Simulation summary

* tetragonal Br2 Hg1 (P4₂/nmc), -3% biaxial strain in (001), no Poisson relaxation: r2SCAN+D3(BJ) E_strain 8.309 meV/atom, average in-plane stress (tensile positive) -1.386 GPa
* tetragonal ordered SrTi₀.₅Zr₀.₅O₃ (P4/mcc): rigid-ion Morse (force field) average volume per atom 13.1 Å^3/atom